At the DFT-PBE level, cubic Li4NaAg3S4 (space group P-43m, no. 215) shows a theoretical bandgap energy of 1.08 eV.

Measurements on WO3 (P21/c) find a smallest direct gap of 3.5 eV (direct optical gap, photoelectrochemical). At the DFT-HSE06 level, tetragonal WO3 (space group P4/ncc) shows a theoretical smallest valence-to-conduction band gap at the same k-point of 1.864 eV.

According to DFT-PBE, arsenic incorporated on the selenium sublattice in a sheet of tantalum(IV) selenide (1 in 24) has an a of 3.470 Å, a thickness between the outermost atoms of 3.481 Å, an average distance from the impurity site to the 3 nearest atoms of 2.592 Å and an areal strain based on area per atom of -0.017 %.

According to DFT-PBEsol, a (11-20) slab of NiAs-type chromium(II) telluride (6.1 Å film) has a magnetic moment of 1.82 μ_B/atom.

At the PW91 level, ScAlIn2O6 (space group R3) shows a ΔE_mix vs. R3c ScInO3 and R3c AlInO3 of 8.356 meV atom⁻¹.

According to PET-OMat-S (machine-learned potential), a (11-20) slab of rhombohedral ordered Sc0.5Al0.5N (space group R-3m, no. 166) (4.5 Å film) has a specific surface energy of 2.76 J/m2.

At the PBE+D3(BJ) level, a neutral sulfur monovacancy (site 2 of 2) in rhombohedral tungsten(IV) sulfide (36-atom cell, W-rich) shows a defect formation energy of 1.86 eV.

At the DFT-PBE level, a neutral magnesium monovacancy (site 2 of 2) in rhombohedral Mg2TiGeO6 (space group R3, no. 146) (40-atom cell) shows a total spin moment per cell of 2 μB and a maximum spin magnetic moment on a single atom of 0.311 μB.